Formula	Case	Method	Remark	avg. cation Bader charge, cation layer no. 1 from higher-vacuum-level surface [e]	avg. cation Bader charge, cation layer no. 2 from higher-vacuum-level surface [e]	avg. cation Bader charge, cation layer no. 3 from higher-vacuum-level surface [e]	avg. cation Bader charge, cation layer no. 4 from higher-vacuum-level surface [e]	avg. cation Bader charge, cation layer no. 5 from higher-vacuum-level surface [e]
freestanding (111)-oriented monoclinic Hf₀.₅Zr₀.₅O₂ (P21/c) thin film with a thickness of 5 cation layers	alternating Hf/Zr layers, coverage of 4 H₂O per 49 Å² surface cell on each side	r2SCAN+rVV10	not checked against measurements; sensitive to the arrangement of H	2.67	2.66	2.66	2.66	2.67